[r²SCAN ΔSCF on r²SCAN+rVV10 geometries] pristine rhodium (111) substrate, surface Rh atom (bonded to 9 Rh, and to C of the adsorbate; level with the adsorbate-free surface's top heavy atom; one of 3 alike) beside the adsorbed product of the step Pt(MeCp)Me3 → Pt(MeCp)Me2* + Me*, coverage 1.01 per nm² (remark: its lab check passed, but had no case like this; the product may have lower forms): core-level Rh 3d5/2 binding energy (from the Fermi level, calibrated to one measured line) = 307.04 eV, core-level Rh 3d5/2 binding-energy shift (relative to the substrate's own line) = -0.18 eV, initial-state part of the Rh 3d5/2 shift (relative to the substrate's own line) = -0.28 eV, final-state (screening) part of the Rh 3d5/2 shift (relative to the substrate's own line) = 0.10 eV